DFT results

barium zirconium oxide (Imma, #74), K on the Ba site (K_Ba), 1 out of 8 / GGA-PBEsol / substitutional energy 4.33 eV
Cu3AsS4 (P-43m), Cd substituting for As, 1 in 4 / r2SCAN+SOC / substitutional energy -0.93 eV
YCo2Ga2 (I4/mmm, #139), Ta on the Y site (Ta_Y), 1 out of 5 / optB88-vdW (remark: doubtful: it includes the strain energy of another functional's geometry) / substitutional energy 2.85 eV
Hf2Pt2Se3Te5 (P1), V substituting for Pt (site 2 of 2), 1 in 4 / HSE (remark: doubtful: it includes the strain energy of another functional's geometry) / substitutional energy -0.39 eV
TiTa2Si2 (P4/mbm, #127), Sb on the Si site (Sb_Si), 1 out of 12 / r²SCAN / substitutional energy 2.76 eV
NiZnAs (F-43m, #216), In on the Zn site (In_Zn), 1 out of 8 / r²SCAN / substitutional energy 0.32 eV
Cd3Zn3Se5Te (P3m1, #156), Cl on the Se site (Cl_Se) (site 2 of 5), 1 out of 15 / GAM / substitutional energy 0.08 eV
Zr6RhSb2 (P31m, #157), In on the Sb site (In_Sb), 1 out of 6 / PET-OMat-S (machine-learned potential) / substitutional energy 1.25 eV